DFT-r2SCAN gives Li4Y3SbS8 (R-3m) an electron band mass of 0.63 m_0. r2SCAN+rVV10 predicts that C16H20Cu2MgN2O22 (P-1) has an electron DOS mass mde of 23 m_0, an effective density of states at the conduction band edge at 300 K of 2.8e+21 cm^-3, a separation between the lowest conduction band and the next one of the same spin of 0.60 eV, a mh* of 17 m_0, a hole density-of-states effective mass of 9.1 m_0 and an effective density of states in the valence band at 300 K of 6.9e+20 cm^-3. DFT-r2SCAN gives Rh5Si3 (Pbam) a ρλ figure of merit along the worst transport axis of 29.9 ×10⁻¹⁶ Ω m². DFT-r2SCAN predicts that AlNi4PPd (P4/mmm) has an unscreened Drude plasma frequency ħω_p of 3.15 eV, a lowest bare plasma energy over all polarisations of 2.94 eV, a position of the lowest plasmon resonance of 18.30 eV, a −ε1/ε2 at 633 nm of 0.37, a solar absorptance at zero transmittance of 38 % and a visible light transmission (VLT) through a 10 nm film of 22 %.